Computed values

rhombohedral Hf₂ZnSnO₆ in No. 146 | MS2 (remark: doubtful: it includes the strain energy of another functional's geometry) | heat of formation: -2.63 eV atom⁻¹
orthorhombic ordered In₀.₂Ga₀.₈P₀.₆Sb₀.₄ in No. 44 | MACE-MPA-0 (machine-learned potential) | heat of formation: -0.24 eV atom⁻¹
Ta3TiMn8W4 in Pm-3m | rMS-RPBEl (remark: doubtful: it includes the strain energy of another functional's geometry) | heat of formation: -0.13 eV atom⁻¹
Fr3HBr2 in P-3m1 | DFT (r2SCAN) | heat of formation: -1.41 eV atom⁻¹
tetragonal ordered Cd₀.₂₅Zn₀.₇₅S in No. 115 | r2SCAN-L | heat of formation: -0.89 eV atom⁻¹
rhombohedral Ga₃Zn₃Hf in No. 166 | r2SCAN+SOC | heat of formation: -0.19 eV atom⁻¹
orthorhombic FeCr₂ in No. 69 | DFT (r2SCAN) | heat of formation: 0.27 eV atom⁻¹
tetragonal BePb₂STe₂ in No. 139 | DFT (PBEsol) | heat of formation: -0.13 eV atom⁻¹
triclinic ScSeS in No. 2 | DFT-LDA | heat of formation: -1.71 eV atom⁻¹
rhombohedral ordered Mg₀.₂Cd₀.₄Hg₀.₄Te in No. 160 | DFT (r2SCAN) | heat of formation: -0.51 eV atom⁻¹
cubic AlZnAgPd in No. 216 | DFT (r2SCAN) | heat of formation: -0.40 eV atom⁻¹
Ga3NAs2 in P3m1 | DFT (r2SCAN) | heat of formation: -0.21 eV atom⁻¹
monoclinic Mo₅V₂ in No. 12 | hybrid DFT (HSE06) | heat of formation: -0.13 eV atom⁻¹
tetragonal ZnPt₆Fe in No. 123 | MS-PBEl (remark: doubtful: it includes the strain energy of another functional's geometry) | heat of formation: -0.33 eV atom⁻¹
orthorhombic PtSnO₄ in No. 65 | DFT (r2SCAN) | heat of formation: -1.22 eV atom⁻¹
monoclinic Ga₄PdCo₂Ir in No. 12, ordered C2/m structure | SevenNet-0 (machine-learned potential) | heat of formation: -0.36 eV atom⁻¹